| Compound | Space group | System | Functional | Result | expt. |
|---|---|---|---|---|---|
| NiPt2Mg8(110) slab | C2/m, No. 12 | 4.3 Å film | r2SCAN meta-GGA | average nearest-neighbor distance ⟨dNN⟩ 2.542 Å; film thickness (nucleus to nucleus) 3.059 Å; minimum atomic pair distance r_min 2.522 Å | - |
| WO3 | P-421m | Hf substituting for W, 1 in 8 | r2SCAN meta-GGA | calculated largest eigenvalue gap in the neighborhood of the Fermi level 1.908 eV; calculated highest occupied to lowest unoccupied eigenvalue gap 0.000 eV | undoped WO3 (phase not stated): band gap 2.6 eV (direct) |